With rev-vdW-DF2 with spin-orbit coupling, we obtain for a vdW bilayer of Al2Te3 with α-In2Se3-type layers stacked AbBcA BaCcB and their four-coordinate sides pointing away from each other (site order: bottom to top, uppercase = anion) (remark: not checked against measurements) a mean electrostatic potential at the upper layer's atoms minus the lower's of 54.8 mV.